- RbGaSbH in P3m1: r²SCAN+rVV10 volume 26 Å³/atom
- RhPd<sub>3</sub>Ge<sub>2</sub> in Pmc2<sub>1</sub>: r2SCAN meta-GGA interband ε2 (0.5 eV) 63, interband ε2 (0.75 eV) 38, interband ε2 (1 eV) 33, interband ε2 (1.25 eV) 32, interband ε2 (1.5 eV) 27, interband ε2 (2 eV) 21